Simulation summary

Q: What does r2SCAN+rVV10 with HSE06 band edges give for a substitutional O impurity at the Sb site in SrCaMgSbAs (Cmc2₁) (in the growth environment that most promotes this defect)?
A: The formation energy with the Fermi level at midgap is 2.81 eV.